Within DFT-PBE, Al2Sc2ZnMgO8 (Imm2) (remark: doubtful: it includes the strain energy of another functional's geometry) is found to have an energy of mixing from MgZnAl4O8 and MgZnSc4O8 in the F-43m structure of 46.43 meV/atom.